First-principles data

| formula | space group | case | functional | remark | result |
|---|---|---|---|---|---|
| Ti3IrRh2 | P4/mmm, #123 | Ti-site Hf (next to 4 Ir, 4 Rh and 4 Ti), 1 of 12 replaced | DFT-HSE06 | - | electronic density of states near the Fermi level (within about 0.4 eV) 0.731 states/eV per atom |
| V8Mo3 | C2/m, #12 | - | DFT-r2SCAN | - | electronic density of states near the Fermi level (within about 0.4 eV) 1.159 states/eV per atom |
| Pd4Se | Fdd2, #43 | - | DFT-r2SCAN | - | electronic density of states near the Fermi level (within about 0.4 eV) 0.633 states/eV per atom |
| Ta4Pt | P-1, #2 | - | rev-vdW-DF2 | - | electronic density of states near the Fermi level (within about 0.4 eV) 0.773 states/eV per atom |
| NbVRu2 | P4/mmm, #123 | neutral vacant Nb site, 32 atoms per supercell | DFT-r2SCAN | - | electronic density of states near the Fermi level (within about 0.4 eV) 0.888 states/eV per atom |
| Ca2La2Ru | P2/m, #10 | Ru-site Ir, 1 of 6 replaced | DFT-PBEsol | - | electronic density of states near the Fermi level (within about 0.4 eV) 0.967 states/eV per atom |
| ScV4Al8 | I4/mmm, #139 | Al-site Si (10-fold site), 1 of 16 replaced | DFT-r2SCAN | - | electronic density of states near the Fermi level (within about 0.4 eV) 0.576 states/eV per atom |
| RhPt3Al4 | R3 | Pb substituting for Al (next to 6 Al, 5 Pt and 2 Rh), 1 in 16 | DFT-r2SCAN | - | electronic density of states near the Fermi level (within about 0.4 eV) 0.380 states/eV per atom |
| Ta3Sn | P4/mmm, #123 | neutral Sn on the Ta site (site 2 of 2), 32 atoms per supercell | DFT-r2SCAN | - | electronic density of states near the Fermi level (within about 0.4 eV) 0.584 states/eV per atom |
| TiCoAl | I4mm, #107 | neutral vacant Co site, 27 atoms per supercell | DFT-r2SCAN | - | electronic density of states near the Fermi level (within about 0.4 eV) 0.884 states/eV per atom |
| Ba4Mg2RhCu | P-6m2, #187 | neutral Rh on the Mg site (next to 3 Cu), 32 atoms per supercell | vdW-DF2 | - | electronic density of states near the Fermi level (within about 0.4 eV) 0.821 states/eV per atom |
| Sc3Se | P1 | neutral Sc vacancy (14-fold site), 32-atom cell | DFT-PBEsol | doubtful: it relaxed to a cell whose proportions differ from the given one's by over 8% | electronic density of states near the Fermi level (within about 0.4 eV) 1.198 states/eV per atom |
| InAu7Ge2 | I4/mmm, #139 | - | DFT-PBEsol | - | electronic density of states near the Fermi level (within about 0.4 eV) 0.358 states/eV per atom |
| güggenite (MgCu2O3) | - | O-site C (4-fold site), 1 of 24 replaced | HSE12 | - | electronic density of states near the Fermi level (within about 0.4 eV) 0.151 states/eV per atom |
| Sr2Mg2SiGe | P4mm | neutral Sr vacancy (next to 4 Ge, 4 Mg and 1 Si), 24-atom cell | DFT-HSE06 | - | electronic density of states near the Fermi level (within about 0.4 eV) 0.306 states/eV per atom |
| Ca2Pt4CuSi3 | P-4m2, #115 | neutral Ca on the Si site (4-fold site), 30 atoms per supercell | DFT-PBEsol | - | electronic density of states near the Fermi level (within about 0.4 eV) 0.465 states/eV per atom |
| LaCu4Ga6 | P-6m2, #187 | Ga-site Cd (12-fold site), 1 of 18 replaced | DFT-HSE06 | - | electronic density of states near the Fermi level (within about 0.4 eV) 0.263 states/eV per atom |
| Sr3NiAl3Ge2 | P31m, #157 | neutral vacant Al site, 27 atoms per supercell | DFT-HSE06 | - | electronic density of states near the Fermi level (within about 0.4 eV) 0.353 states/eV per atom |
| Mn4As6S3 | R3m, #160 | - | SCAN | doubtful: the average over energy may be far from the value at the Fermi level itself, and can even change the other way | electronic density of states near the Fermi level (within about 0.4 eV) 0.229 states/eV per atom |
| Ba2CoPtO6 | I4/mmm, #139 | Pt-site W, 1 of 4 replaced | WC | not the ground state | electronic density of states near the Fermi level (within about 0.4 eV) 0.516 states/eV per atom; spin polarization ratio near the Fermi energy -71.50 %; net spin magnetization integrated over the cell 17.85 μ_B; maximum site-projected spin moment 2.762 μ_B |
| Ti4AlC2O | Amm2, #38 | - | DFT-PBEsol | - | electronic density of states near the Fermi level (within about 0.4 eV) 0.360 states/eV per atom |
| Pd2Au2Al | I4/mmm, #139 | Al-site In, 1 of 5 replaced | DFT (LDA) | - | electronic density of states near the Fermi level (within about 0.4 eV) 0.317 states/eV per atom |
| Pt2NiCu5 | Pbam, #55 | - | r²SCAN+rVV10 | - | electronic density of states near the Fermi level (within about 0.4 eV) 0.691 states/eV per atom |
| CaFe2SiP | I4mm, #107 | neutral Si on the Fe site, 25 atoms per supercell | DFT-HSE06 | - | electronic density of states near the Fermi level (within about 0.4 eV) 0.437 states/eV per atom |